First-principles data

With r2SCAN + T-matrix and Boltzmann transport, we obtain for an Ag atom occupying a C lattice site (AgC) in 4H-SiC (P6₃mc, No. 186) (4H, hex. C site, net charge +3, 1E+20 defects/cc, excl. free-carrier scattering, orientation avg.) (remark: this method missed its lab check on dopants that give free carriers; the defect's scattering is probably a little low) a κ_lat(200 K) of 191 W/m-K, a κ_lat(400 K) of 120 W/m-K and a κ_lat(600 K) of 88.4 W/m-K.